Computed values

the reaction RhCl(CO)2* + O* → RhCl(CO)* + CO2* on Rh(100) by harmonic transition-state theory on optB88-vdW//rev-vdW-DF2 (remark: the same calculation in rev-vdW-DF2 missed its lab check on barriers; the saddle is only one stage's, and another may be higher; a lower path, on which other bonds change too, may exist; DFT didn't follow the whole path) -> base-10 logarithm of the per-site forward rate constant in s⁻¹ at 200 °C and unit coverages -0.9, base-10 logarithm of the per-site forward rate constant in s⁻¹ at 300 °C and unit coverages 1.5, base-10 logarithm of the per-site forward rate constant in s⁻¹ at 400 °C and unit coverages 3.2, log10 of the site-normalized backward rate constant in s⁻¹ at unit coverages, 300 °C 6.1
sublimation Zr2(C12H22N2Si2)2(NMe2)4(s) → Zr2(C12H22N2Si2)2(NMe2)4(g), molecular crystal, space group C2/c, Z = 2 in the primitive cell by PBE0-D4//rev-vdW-DF2 (remark: the same calculation in rev-vdW-DF2 missed its lab check on differences between like compounds) -> magnitude of the static lattice energy (vibrations neglected) 171.0 kJ/mol, enthalpy of sublimation at 298 K, estimated as the static sublimation energy minus 2RT 166.1 kJ/mol, DFT-D4 dispersion term in the electronic sublimation energy 208.5 kJ/mol